crystal; symmetry; method; remark; result
Ca3Y3ScS8; R-3m, no. 166; r²SCAN; metallic, and in good metals electrons carry most of the heat; "bulk over shear modulus 1.51; longitudinal sound speed 6.26 km/s; transverse sound speed 3.71 km/s; mean sound speed 4.11 km/s; Debye temperature 431 K; minimum lattice thermal conductivity 0.94 W/(m K)"
CaMnSe2; R-3m, no. 166; r²SCAN; -; "electron mass (in the ab plane) 0.72 m_e; electron mass (along c) 0.68 m_e"
Fr2AsCl5; I4mm, no. 107; r2SCAN+rVV10; -; mean electron mass 1.90 m_e
NbNiAu; C2/m; r²SCAN; -; "absorption of a small sphere in water (400 to 700 nm) 11 μm²/μm³; absorption of a small sphere in water (700 to 1350 nm) 4.1 μm²/μm³"
TlIBr2; R-3m; r2SCAN+rVV10; -; "mean Bader charge (Tl) 0.70 e; mean Bader charge (I) 0.22 e; mean Bader charge (Br) -0.46 e"
Yb2Ga; Pnma; r²SCAN; -; "absorption of a small sphere in water (400 to 700 nm) 19 μm²/μm³; absorption of a small sphere in water (700 to 1350 nm) 5.8 μm²/μm³"
NbCoGa; P6_3/mmc, no. 194; r²SCAN; -; "states at the Fermi level per eV per atom of its element (Nb 4d) 0.74; states at the Fermi level per eV per atom of its element (Co 3d) 0.67; states at the Fermi level per eV per atom of its element (Ga 4s) 0.017; states at the Fermi level per eV per atom of its element (Ga 4p) 0.24"
bismuth diselenide (BiSe2); C2/m, no. 12; r2SCAN+rVV10; -; mean electron mass 0.30 m_e
copper(II) tantalate (CuTa2O6); C2/m, no. 12; r²SCAN; -; net moment 0.00 μB/atom
La3Rh4Ge2; C2/m; r²SCAN; -; "nearest neighbours (Rh–Ge) 2.43 Å; nearest neighbours (La–Rh) 3.00 Å"
K8TiP4; Fd-3m, no. 227; r2SCAN+rVV10; -; "energy above hull 0.0 meV/atom; cohesive energy 2.61 eV/atom; density 1.95 g/cm³"
C15H17ClO; P21; r2SCAN+rVV10; -; "nearest neighbours (C–H) 1.08 Å; nearest neighbours (C–O) 1.23 Å; nearest neighbours (C–C) 1.35 Å; nearest neighbours (C–Cl) 1.74 Å"